Calculated properties

compound; space group; system; functional; ionization energy [eV]
NbO5Ta; Cm, #8; (010) surface, 7.7 Å slab; GGA-PBE; 6.48
GeN4Si2; P21/m, #11; (100) surface, 13.5 Å slab; PBEsol+D3(BJ); 6.91
BN; Fmm2, #42; two-dimensional crystal, 4L; rev-vdW-DF2; 5.86
CsLiBr2; P4/nmm; (100) surface, 15.7 Å film; GGA-PBEsol; 6.03